Computed values

We ran r2SCAN ΔSCF on r2SCAN+rVV10 geometries on a Cl atom (bonded to Sn; Cl-Sn 2.33 Å; one of 3 alike) of intact adsorbed SnCl4 on OH- and H-passivated Si(100)-2×1 (one of each per dimer, OH lining one side of the row and H the other) (areal coverage of 0.85 per square nanometer) (remark: its lab check passed, but had no case like this; the surface is metastable, as it has a lower form; at best metastable, as a reacted form is lower; less sure, as electrons probably drifted into a level that the hole pulls down) and found that its EB(Cl 2p3/2) (adsorbate-free surface E_vac = 0, calibrated to one experimental line) is 203.85 eV.
When a Cl atom (bonded to Mo) of intact adsorbed MoOCl4 on bare TiSi2 (001) substrate (C54 phase) (areal coverage of 0.64 per square nanometer) is calculated with PBEsol ΔSCF on r2SCAN+rVV10 geometries (remark: its lab check passed, but had no case like this; the thin slab distorts; the surface is metastable, as it has a lower form; partly dissociated, with a bond stretched by over 18%; at best metastable, as a reacted form is lower; a charge-transfer final state, so the main line may lie higher), the Cl 2p3/2 core-level binding energy (CLBE, Fermi-level reference, aligned to one measured peak) is 197.18 eV.
We ran HSE06 ΔSCF on r2SCAN+rVV10 geometries on a surface Cl atom (bonded to Ge, and to Ga of the adsorbate; 0.1 Å above the adsorbate-free surface's top heavy atom) beside reacted GaEt3 (split into C4H10ClGa (with Cl from the slab, on Cl) and C2H5 (on Ge)) on (2×1)-reconstructed Si0.5Ge0.5(100) with each dimer atom capped by a single Cl (areal coverage of 0.82 per square nanometer) (remark: its lab check passed, but had no case like this; one random arrangement of the alloy; other products may be lower) and found that its EB(Cl 2p3/2) (adsorbate-free surface E_vac = 0, calibrated to one experimental line) is 204.81 eV.
When a Cl atom (bonded to Hf) of intact adsorbed HfCl4 on (0001) face of wurtzite-structure ZnO after hydroxylation, carrying 5.6 OH bridges per nm² (areal coverage of 0.92 per square nanometer) is calculated with HSE06 ΔSCF on r2SCAN+rVV10 geometries (remark: its lab check passed, but had no case like this; the slab has an unscreened polarization field; the slab's own field lowers the top's lines by roughly 0.2 eV against the substrate's; a bond of the surface opens), the EB(Cl 2p3/2) (adsorbate-free surface E_vac = 0, calibrated to one experimental line) is 202.56 eV.
When a Cl atom (in C2H6ClSi; bonded to Si) of reacted SiMe2Cl2 (split into C2H6ClSi (on O) and Cl (on Al)) on clean α-Al2O3(0001) (areal coverage of 0.73 per square nanometer) is calculated with r2SCAN ΔSCF on r2SCAN+rVV10 geometries (remark: its lab check passed, but had no case like this; other products may be lower), the EB(Cl 2p3/2) (adsorbate-free surface E_vac = 0, calibrated to one experimental line) is 204.29 eV.
When a Cl atom (bonded to Hf of the surface) of reacted HCl (split into Cl (on Hf) and H (on O)) on clean amorphous HfO2 surface (areal coverage of 0.84 per square nanometer) is calculated with PBEsol ΔSCF on r2SCAN+rVV10 geometries (remark: its lab check passed, but had no case like this; one small patch, and a learned potential made the glass; other products may be lower), the EB(Cl 2p3/2) (adsorbate-free surface E_vac = 0, calibrated to one experimental line) is 203.65 eV.
We ran PBEsol ΔSCF on r2SCAN+rVV10 geometries on a Cl atom (in ClOP; bonded to P) of the adsorbed product of the step O-H* + O-POCl2* → (O)2POCl* + HCl (earlier: POCl3 binds at O-H and loses Cl as HCl) on amorphous SiO2 surface with OH at an areal density of 4.1 nm⁻² (areal coverage of 0.69 per square nanometer) (remark: its lab check passed, but had no case like this; one small patch, and a learned potential made the glass; the surface is metastable, as it has a lower form; the product may have lower forms) and found that its EB(Cl 2p3/2) (adsorbate-free surface E_vac = 0, calibrated to one experimental line) is 206.54 eV.
We ran r2SCAN ΔSCF on r2SCAN+rVV10 geometries on a Cl atom (bonded to Al; accepting 2 H bonds from N) of intact adsorbed AlMe2Cl on β-Si3N4(10-10) surface with 4.5 NH2 and 4.5 NH groups per nm² (areal coverage of 0.76 per square nanometer) (remark: its lab check passed, but had no case like this) and found that its EB(Cl 2p3/2) (adsorbate-free surface E_vac = 0, calibrated to one experimental line) is 203.19 eV.
We ran RPBE ΔSCF on r2SCAN+rVV10 geometries on a Cl atom (bonded to Si, and to Rh of the surface; one of 2 alike) of intact adsorbed SiMe2Cl2 on clean Rh(111) (areal coverage of 1.01 per square nanometer) (remark: its lab check passed, but had no case like this; at best metastable, as a reacted form is lower) and found that its Cl 2p3/2 core-level binding energy (CLBE, Fermi-level reference, aligned to one measured peak) is 200.09 eV.
We ran r2SCAN ΔSCF on r2SCAN+rVV10 geometries on a Cl atom (bonded to Zr of the surface; one of 2 alike) of reacted PCl3 (split into ClP (on O) and 2 × Cl (on Zr)) on hydroxylated monoclinic ZrO2(-111) surface (4.5 bridging OH/nm²) (areal coverage of 0.75 per square nanometer) (remark: its lab check passed, but had no case like this; other products may be lower) and found that its EB(Cl 2p3/2) (adsorbate-free surface E_vac = 0, calibrated to one experimental line) is 202.09 eV.
We ran PBEsol ΔSCF on r2SCAN+rVV10 geometries on a Cl atom (bonded to Mo, and to Ir of the surface; one of 2 alike) of intact adsorbed MoCl5 on (111) surface of iridium with 25% of its fcc hollows occupied by oxygen in a 2×2 superstructure (areal coverage of 0.98 per square nanometer) (remark: its lab check passed, but had no case like this; may be in another magnetic state; at best metastable, as a reacted form is lower; a bond of the surface opens) and found that its Cl 2p3/2 core-level binding energy (CLBE, Fermi-level reference, aligned to one measured peak) is 197.89 eV.
When a Cl atom (bonded to Si; one of 4 alike) of intact adsorbed Si2Cl6 on clean AlN(10-10) (areal coverage of 1.08 per square nanometer) is calculated with PBEsol ΔSCF on r2SCAN+rVV10 geometries (remark: its lab check passed, but had no case like this; at best metastable, as a reacted form is lower), the EB(Cl 2p3/2) (adsorbate-free surface E_vac = 0, calibrated to one experimental line) is 205.79 eV.
We ran PBEsol ΔSCF on r2SCAN+rVV10 geometries on a Cl atom (bonded to Ti, and to Ga of the surface; one of 4 alike) of intact adsorbed TiCl4 on clean GaN(10-10) (areal coverage of 1.01 per square nanometer) (remark: its lab check passed, but had no case like this; partly dissociated, with a bond stretched by over 18%) and found that its EB(Cl 2p3/2) (adsorbate-free surface E_vac = 0, calibrated to one experimental line) is 203.87 eV.
We ran r2SCAN ΔSCF on r2SCAN+rVV10 geometries on a Cl atom (in ClH2Si; bonded to Si; accepting an H bond from O) of the adsorbed product of the step O-H* + SiH2Cl2 → O-SiH2Cl* + HCl on OH- and H-passivated Ge(100)-2×1 (one of each per dimer, OH lining one side of the row and H the other) (areal coverage of 0.78 per square nanometer) (remark: its lab check passed, but had no case like this; the product may have lower forms) and found that its EB(Cl 2p3/2) (adsorbate-free surface E_vac = 0, calibrated to one experimental line) is 204.59 eV.
When a Cl atom (in Cl4W; bonded to W, and to Si of the surface) of reacted WCl5 (split into Cl4W (on Ni and Si) and Cl (on Si)) on pristine NiSi(010) in the Pnma setting with b as the smallest lattice parameter (areal coverage of 0.89 per square nanometer) is calculated with r2SCAN ΔSCF on r2SCAN+rVV10 geometries (remark: its lab check passed, but had no case like this; the thin slab distorts; the surface is metastable, as it has a lower form; other products may be lower), the Cl 2p3/2 core-level binding energy (CLBE, Fermi-level reference, aligned to one measured peak) is 199.11 eV.
We ran r2SCAN ΔSCF on r2SCAN+rVV10 geometries on a Cl atom (in Cl3Ti; bonded to Ti; accepting an H bond from O; Cl-Ti 2.29 Å; one of 2 alike) of the adsorbed product of the step O-H* + TiCl4 → O-TiCl3* + HCl on MgO(111) (hydroxylated, bridging OH: 13.1 nm⁻²) (areal coverage of 1.09 per square nanometer) (remark: its lab check passed, but had no case like this; the product may have lower forms) and found that its EB(Cl 2p3/2) (adsorbate-free surface E_vac = 0, calibrated to one experimental line) is 201.06 eV.